DFT results

HSE06 run on Sr2CdO3(10-10) slab [#164], 6.1 Å film (remark: doubtful: the cells may differ in a second way, such as a distortion that only some of them made, so their differences needn't come from the stated change) finished: specific surface energy = 1.14 J/m²